Computed values

[r²SCAN ΔSCF on r²SCAN+rVV10 geometries] (101) face of alpha-cristobalite SiO2 carrying 4.9 hydroxyls per square nanometre as single silanols, N atom (in C11H24N3Zr; bonded to H, 2 C and Zr; donating an H bond to O) of reacted ZrCp(NMe2)3 (turned into C11H24N3Zr (with H from the slab, on O)), 0.61 nm⁻² coverage (remark: its lab check passed, but had no case like this; other products may be lower): core-level N 1s binding energy (from the vacuum level of the adsorbate-free surface, calibrated to one measured line) = 405.36 eV